We ran r2SCAN with a full core hole on an O atom (neighbours Ga at 1.87 Å (which has 4 O), In at 2.06 Å (4 O), Zn at 2.14 Å (4 O); 2.46 Å from the defect) at an O vacancy (charge +2; the missing O was bonded to 2 Ga and 1 Zn; nearest metals Zn at 1.7 Å, Ga at 2.6 Å, Ga at 2.8 Å, Ga at 3.6 Å and Ga at 3.7 Å) in low-density a-InGaZnO₄ (ρ = 5.24 g/cm³) (smeared by 1 eV, energy axis anchored to the peak position measured for ZnO) (remark: not checked against measurements; a learned potential made the glass; includes a lasting rearrangement of the glass) and found that its O K-edge XAS peak cross-section (1st of 3 peaks) is 0.38 Mb, its cross section at the 2nd of 3 maxima in the O K-edge NEXAFS is 1.23 Mb and its O K-edge NEXAFS cross section at the 3rd of 3 maxima is 0.43 Mb.